Computed values

According to vdW-DF3-opt1, IrBiP(001) [P21/c] (film thickness 8.8 Å) (remark: doubtful: it includes the strain energy of another functional's geometry) has a specific surface energy of 1.3 J m-2.

At the DFT-LDA level, In2Al3P3As2(010) [Imm2] (film thickness 8.1 Å) (remark: doubtful: it includes the strain energy of another functional's geometry) shows a specific surface energy of 0.9 J m-2.

According to SevenNet-l3i5 (machine-learned potential), the (110) surface of Zr2Pd2AlSb [I-42d] (8.8 Å film) has a specific surface energy of 1.3 J m-2.

According to PET-OMat-S (machine-learned potential), the (10-10) surface of TiCu2 [P6/mmm] (14.5 Å film) has a specific surface energy of 2.0 J m-2.